First-principles data

r2SCAN ΔSCF on r2SCAN+rVV10 geometries run on bare α-Al2O3(0001), surface Al atom (bonded to 3 O, and to N of the adsorbate; 0.3 Å above the adsorbate-free surface's top heavy atom; one of 2 alike) beside intact adsorbed ZrCp(NMe2)3, coverage 0.73 per nm² (remark: its lab check passed, but had no case like this; partly dissociated, with a bond stretched by over 18%; at best metastable, as a reacted form is lower) finished: ΔBE(Al 2p3/2) vs. the substrate peak = -0.63 eV, initial-state contribution to the Al 2p3/2 core-level shift relative to the substrate peak = -0.73 eV, relaxation contribution to the Al 2p3/2 chemical shift with respect to the substrate peak = 0.10 eV